Task: estimate the DD-RSH-CAM result for a neutral Mg vacancy in Mg2Ga3AlO8 [C2/m] (28-atom cell).
Answer: theoretical ε(lowest unoccupied) − ε(highest occupied) 2.926 eV, net spin magnetization integrated over the cell 2 Bohr magnetons and max. atomic spin moment m$_{s}$ 0.771 Bohr magnetons

Q: What does PBEsol give for Y$_{3}$NiGa$_{3}$Si$_{2}$ [No. 189] (remark: without LO-TO splitting)?
A: The top zone-centre optical mode is 324 cm^-1.

Q: What does r²SCAN give for YSc$_{2}$Al$_{6}$(10$\bar{1}$0) [No. 191] (20.1 Å film)?
A: The work function is 4.38 eV.

Task: estimate the WC result for BaGe7P12 [R-3] (remark: doubtful: it includes the strain energy of another functional's geometry).
Answer: formation energy per atom -0.18 eV atom⁻¹